compound	symmetry	theory	remark	result
brannerite-type magnesium metavanadate	-	NEVPT2	-	d–d excitation energy to the ³T_2(F) state of nickel(II) 0.94 eV; Ni²⁺ ³A_2 → ³T_1(F) transition energy 1.63 eV; ligand-field excitation energy to the ³T_1(P) state of nickel(II) 3.27 eV
rhombohedral Sr2AgO2Cl	R-3m	r2SCAN	-	computed minimum direct band gap 3.54 eV
HfO2: monoclinic HfO2 with 3 H added, in charge state +1, structure a3944b	-	r2SCAN	-	E − E_initial -1.31 eV
tetragonal Mn7SiO12	I41/acd	r2SCAN+U	the magnetic order is undecided	highest magnetic moment on any atom 4.21 Bohr magnetons; saturation magnetization 1.61 T